Simulation summary

PET-OMat-S (machine-learned potential) gives Co<sub>7</sub>Rh in Fmmm a compression modulus of 163 GPa.

PET-OMat-S (machine-learned potential) gives CrFe2Al in Fm-3m a compression modulus of 193 GPa.

DFT (PBE) gives CoGe in Pm-3m a compression modulus of 154 GPa.

DFT (PBE) gives AlCu<sub>2</sub>GaO<sub>4</sub> in P-3m1 a compression modulus of 159 GPa.

PET-OMAD-S (machine-learned potential) gives rock-salt CaS in Fm-3m a compression modulus of 62 GPa. Measurements on CaS (Fm-3m) find a bulk modulus of 56.7 GPa (oldhamite, XRD under pressure).

SevenNet-0 (machine-learned potential) gives F<sub>3</sub>KMg in Pm-3m (lattice parameters set to KMnF<sub>3</sub> values) a compression modulus of 34 GPa. In the lab, unstrained F3KMg (cubic perovskite, Pm-3m) shows a bulk modulus of 75.6 GPa (298 K, adiabatic, from single-crystal elastic constants, ultrasonic pulse).

PBE+D3 predicts that trigonal Te has a compression modulus of 33 GPa. Experimentally, it has a bulk modulus of 23.3 GPa (298 K).

MACE-MPA-0 (machine-learned potential) predicts that CaZnRh4O8 in F-43m has a compression modulus of 150 GPa.

PET-MAD-S 1.6 (machine-learned potential) predicts that cubic BaF2 in Fm-3m has a compression modulus of 61 GPa. In experiments on it, the bulk modulus is 56.4 GPa (single crystal, 298 K, from single-crystal elastic constants).

EAM (force field) predicts that PtNi4 in R-3m has a compression modulus of 179 GPa.

PET-OMat-S+D3(BJ) (machine-learned potential) predicts that ordered BiTe<sub>0.5</sub>Se<sub>0.5</sub> in P3m1 has a compression modulus of 42 GPa.

PET-OMat-S+D3(BJ) (machine-learned potential) gives N<sub>5</sub>Sc<sub>3</sub>Y<sub>2</sub> in R-3m a compression modulus of 182 GPa.